Calculated properties

Compound, Symmetry, Theory, Mean nearest-neighbour (NN) distance of germanium for a coordination number of 6 [Å], Mean nearest-neighbour (NN) distance of lead for a coordination number of 6 [Å]
Pb3GeSe6, Pm, rev-vdW-DF2, 2.724, 3.077